PBEsol+DMFT run on Co₄RuZr (space group F4̄3m), -1% (001) biaxial strain finished: largest persistent d-electron local moment in the paramagnet = 0.551 Bohr magnetons, largest instantaneous d-shell moment m_inst = 1.558 Bohr magnetons, QP mass enhancement = 1.750
PBEsol+DMFT run on Fe₂Ni₃Pd₃ (space group Pmmm) finished: largest persistent d-electron local moment in the paramagnet = 2.795 Bohr magnetons, largest instantaneous d-shell moment m_inst = 2.939 Bohr magnetons